DFT results

crystal & space group & case & functional & band-gap energy of the bands employed, from HSE06 with spin-orbit coupling (SOC) [eV] \\
\hline
Bi$_{2}$MgTe$_{4}$ (bismuth magnesium telluride) & R$\bar{3}$m, #166 & - & r2SCAN's bands fitted to HSE06's (with spin-orbit coupling) & 0.23 \\
In2Sb4S9 & P-3c1 & - & r2SCAN's bands fitted to HSE06's (with spin-orbit coupling) & 0.55 \\
Zn3In2Se6 & R3 & - & r2SCAN's bands fitted to HSE06's (with spin-orbit coupling) & 1.77 \\
Bi$_{2}$Si$_{3}$O$_{9}$ & P6$_{3}$/m, #176 & - & r2SCAN's bands fitted to HSE06's (with spin-orbit coupling) & 4.79 \\
Tl2SiSe3 & P-1 & - & r2SCAN's bands fitted to HSE06's (with spin-orbit coupling) & 1.95 \\
orthorhombic MgSiN2 & Pna21 & - & r2SCAN's bands fitted to HSE06's (with spin-orbit coupling) & 5.53 \\
MgZn$_{4}$Se$_{5}$ (magnesium zinc selenide) & I$\bar{4}$, #82 & temperature: 600, bands: hse06, carriers: electrons, doping: 19 & r2SCAN's bands fitted to HSE06's (with spin-orbit coupling) & 2.57 \\
Ga$_{2}$GeSe & I$\bar{4}$2d, #122 & - & r2SCAN's bands fitted to HSE06's (with spin-orbit coupling) & 1.06 \\
AgZnGaS$_{3}$ (silver zinc gallium sulfide) & I$\bar{4}$2d, #122 & temperature: 600, bands: hse06, carriers: electrons, doping: 19 & r2SCAN's bands fitted to HSE06's (with spin-orbit coupling) & 2.37 \\
Al$_{2}$Cu$_{2}$TeSe$_{3}$ & C2, #5 & - & r2SCAN's bands fitted to HSE06's (with spin-orbit coupling) & 2.01 \\
Li$_{2}$SiS$_{3}$ & Cmc2$_{1}$, #36 & - & r2SCAN's bands fitted to HSE06's (with spin-orbit coupling) & 4.13 \\
chalcopyrite copper gallium telluride & - & temperature: 300, bands: hse06, carriers: electrons, doping: 19 & r2SCAN's bands fitted to HSE06's (with spin-orbit coupling) & 1.18 \\